Calculated properties

## bilayer of α-In2Se3-type Ga2Te3 (fourfold side up) on α-In2Se3-type Ga2Te3 (fourfold side down) in AbBcA CaBbC stacking, atomic planes listed from the bottom, A/B/C for anions and a/b/c for cations
r2SCAN+rVV10 results
remark: not checked against measurements; a layer's own planes slip at some shifts, so it may keep its form only by symmetry
VBM with respect to the top-side vacuum level (at 0.30 of the way from Γ to M): -4.473 eV
contribution of layer 1 from the bottom to the valence band maximum: 50 %
contribution of layer 2 from the bottom to the valence band maximum: 50 %
M-point conduction-band minimum (CBM) measured from the upper-surface vacuum level: -4.311 eV
layer 1 contribution to the CBM (layers counted from the bottom): 50 %
layer 2 contribution to the CBM (layers counted from the bottom): 50 %

## interstitial O in amorphous In2O3, at a site where it rests at charge 0 as a peroxide ion, with O bonded to In at 2.20 Å, In at 2.49 Å, In at 2.58 Å, In at 2.65 Å, and O bonded to In at 2.21 Å, In at 2.27 Å, In at 2.31 Å, Fermi level at the conduction band minimum, against ½O2
HSE06 (relaxed in HSE06) results
remark: a learned potential made the glass; not checked against measurements, and a related check on crystals missed; one site in one model
ΔEf (charge -2): -0.23 eV

## CuCl(110) facet, ligand transfer Cl* + Ga(CH3)3 → CH3* + GaCl(CH3)2, which hands CH3 to a top Cu atom (originally bonded to 3 Cl), A = 1.60 nm² per surface cell
r2SCAN+rVV10 results
remark: other bonds change too; the whole slab distorted, so it may not be the real surface
C-Cu separation at the saddle point (bond formed in the reaction): 1.91 Å
Ga-Cl separation at the saddle point (bond formed in the reaction): 2.33 Å
Ga-C separation at the saddle point (bond broken in the reaction): 3.03 Å
lower bound on the magnitude of the transition-state imaginary frequency: 36 cm^-1

## non-centrosymmetric orthorhombic Pca21 ZrO2 with S on 1.56% of the anion positions, stress-free Zr32O63S cell, monodomain, 1 = long axis, 3 = polarization direction with fluorite as the nonpolar reference
r²SCAN results
remark: not checked against measurements
C11: 349 GPa
C22: 371 GPa
C33: 359 GPa
C23: 122 GPa
C13: 98 GPa
C12: 136 GPa

## alpha-quartz SiO2 [P3_221], defect pair of zirconium at the silicon position and a silicon vacancy, lowest-energy structure taken separately for each charge
HSE results
remark: the supercell may bias an open shell's anisotropy; depends on the cell's size; not checked against measurements
slope of defect formation energy vs. (001) biaxial tensile strain, charge state -1, Fermi level at VBM: 3 meV/%
lowest slope of formation energy vs. tensile strain among defect orientations, uniaxial stress along [100], charge -1, Fermi level at the valence band maximum: -63 meV/%
maximum strain derivative of the defect formation energy over orientations, uniaxial tension along [100], charge state -1, Fermi level at the VBM: 128 meV/%

## free-standing (100) slab of tetragonal (P42/nmc) Hf0.5Zr0.5O2 with 8 cation layers, 3.6 x 3.6 x 5.2 Å reference cell for hkl, interleaved Hf and Zr planes, top and bottom surfaces each with 1 NH3 adsorbed per 37 Å² cell
r2SCAN on r2SCAN+rVV10 geometries results
remark: not checked against measurements; the bare film is only metastable; it may have no barrier to the lower form; only metastable
E_ads per NH3 on the clean slab (negative if exothermic): -1.520 eV

## uncoated rutile-phase SnO2(110), ordered monolayer of the thiol C11H22S (R-SH → RS* + H*, R = undec-10-enyl, H* on a surface anion), areal density 3.11 nm⁻², 2-molecule supercell
rev-vdW-DF2 results
remark: this kind of calculation missed its lab check; sensitive to the slab's thickness; such tilts were far too large
average chain tilt angle with respect to the surface normal: 56 deg

## 4H-SiC, defect pair of nitrogen at the carbon position and phosphorus at the silicon position, 4H polytype, charge 0, Cs symmetry, atom: the defect's N, with 3 Si as neighbours
r²SCAN results
ωE (stiffest axis, all other atoms clamped): 747 cm^-1
ν̃_E (intermediate-stiffness axis, all other atoms fixed): 737 cm^-1
Einstein wavenumber along the softest principal axis (all other atoms fixed): 449 cm^-1

## α-Al2O3, defect pair of hafnium at the aluminum position and lanthanum at the aluminum position, charge +2, spin 1/2, about C1 symmetry, nucleus: O with 3 Al at 1.87 to 1.94 Å, 1 O at 2.08 Å and 1 La at 2.21 Å, 2.08 Å from the atom with the most spin
HSE results
integrated p spin density inside the atomic PAW sphere: 0.322 electrons

## amorphous oxide of In and Ga in the atomic ratio 2:1, O atom (bonded to 3 In and 1 Ga; 3.24 Å from the defect) at an O vacancy holding one H (charge +1; as H on metal; the missing O was bonded to 3 In and 1 Ga; nearest metals In at 2.2 Å, In at 2.2 Å, In at 2.2 Å, Ga at 2.3 Å and Ga at 4.0 Å)
r²SCAN results
remark: such values missed their lab check; a learned potential made the glass
NQCC C_Q for ¹⁷O: 2.03 MHz
electric-field-gradient (EFG) asymmetry η: 0.85

## monoclinic ZrO2 [P2_1/c], technetium at the zirconium position, charge -1, spin 1, about C1 symmetry, nucleus: Zr with 7 O at 2.05 to 2.27 Å, 3.18 Å from the atom with the most spin
PBEsol on HSE06 geometries results
remark: hardly checked against measurements for such a metal; the isotropic part is numerically unsure by about 3 MHz; the isotropic part lacks core polarization
⁹¹Zr isotropic hyperfine coupling constant: -8.83 MHz

## o-HfO2 [Pca2_1], sodium at the hafnium position
r2SCAN with HSE06 band edges results
remark: a charge may not be stable; a further charge may be stable
upper limit of the stable charge-state range: 1 e

## diamond cubic Si [Fd-3m], Ag on Si's site next to interstitial H, charge 0, spin 1, about C3v symmetry, nucleus: Si with 4 Si at 2.35 to 2.36 Å, 5.8 Å from the atom with the most spin, mean of 6 alike
r2SCAN on HSE06 geometries results
remark: not fully relaxed; the isotropic part lacks core polarization
isotropic hyperfine interaction with the ²⁹Si nucleus: -4.98 MHz
²⁹Si anisotropic HFCC A_aniso (A∥ = A_iso + 2A_aniso): -1.09 MHz

## bilayer of GaSe-type Ga2SSe (S-Ga-Ga-Se from the bottom) on GaSe in AbbA AccA stacking, sites labeled bottom to top, uppercase for anions and lowercase for cations, strained to the same lattice parameter
r2SCAN+rVV10 results
remark: not checked against measurements
E_rel vs. AbbA BaaB stacking: 67.11 meV per unit cell
interlayer spacing d (between the facing atomic planes): 3.906 Å
dipole potential step (upper vacuum relative to lower vacuum): 236.4 mV

## gas-phase ligand exchange Rh(Me-amd)(CO)2 + Si2H6 → RhH(CO)2 + CH3NC(CH3)N(CH3)SiH2SiH3, Me-amd: N,N'-dimethylacetamidinate
transition-state theory with Eckart tunneling on PBE0-D3(BJ)//ωB97X-D3(BJ) results
remark: not checked against measurements
base-10 logarithm of the limiting high-pressure rate constant k∞ in cm³ molecule⁻¹ s⁻¹ at 100 °C: -20.6
base-10 logarithm of the limiting high-pressure rate constant k∞ in cm³ molecule⁻¹ s⁻¹ at 200 °C: -19.5
base-10 logarithm of the limiting high-pressure rate constant k∞ in cm³ molecule⁻¹ s⁻¹ at 300 °C: -18.7
base-10 logarithm of the limiting high-pressure rate constant k∞ in cm³ molecule⁻¹ s⁻¹ at 400 °C: -18.1

## AlN(10-10) with one NH2 on each surface Al atom and one H on each surface N atom, B atom (bonded to 3 Cl, and to N of the surface) of intact adsorbed BCl3, surface coverage 1.08 nm⁻²
r2SCAN ΔSCF on r2SCAN+rVV10 geometries results
remark: not checked against measurements
B 1s core-level shift with respect to B bound to 3 Cl atoms in gaseous BCl3: -3.24 eV
B 1s initial-state shift vs. B bound to 3 Cl in BCl3(g): -1.85 eV
B 1s final-state shift (screening part only) vs. B bonded to 3 Cl in BCl3(g): -1.39 eV